{"formula": "Mn2ScC2", "sg": "Fddd", "xc": "hybrid DFT (HSE06)", "cell volume per atom [Å3/atom]": 10.4}
{"formula": "Sn2VNb4", "sg": "R-3m", "xc": "SevenNet-0 (machine-learned potential)", "softest optical mode frequency at q = 0 (negative if unstable) [1/cm]": 64.45}
{"formula": "Sn4NbS6Se4", "sg": "P3m1", "case": "Bi on the Se site (Bi_Se) (site 3 of 4), 1 in 12", "xc": "rev-vdW-DF2", "remark": "doubtful: the cells may differ in a second way, such as a distortion that only some of them made, so their differences needn't come from the stated change", "density of states within about 0.4 eV of the Fermi energy [states/eV per atom]": 0.213}
{"formula": "Pt2B", "case": "slab model of the (10-11) surface, about 10 Å thick", "xc": "DFT (PBEsol)", "lattice parameter a [Å]": 2.898, "unit-cell edge length b [Å]": 21.29, "average nearest-neighbor distance ⟨dNN⟩ [Å]": 2.102, "out-of-plane distance between the outermost atoms [Å]": 8.596}
{"formula": "Ge2BiSb3Te8", "sg": "Cm", "case": "neutral Te monovacancy (V_Te) (site 7 of 8), 42-atom cell, from the pure elements", "xc": "r2SCAN+rVV10", "formation enthalpy [eV]": 1.60}
{"formula": "Ga6Ni4Y", "sg": "P-6m2", "case": "neutral Ni monovacancy (V_Ni) (9-fold site), 33-atom cell", "xc": "BEEF-vdW", "density of states within about 0.4 eV of the Fermi energy [states/eV per atom]": 0.385}
{"formula": "AgRb2Cl7", "sg": "C2/m", "case": "(010) face, 13.7 Å film", "xc": "mBEEF", "electron affinity χ [eV]": 6.44}
{"formula": "ZrHf2S4Se2", "sg": "C2", "case": "2D slab, 1 layer", "xc": "DFT (LDA)", "E_vac − E_VBM [eV]": 6.23}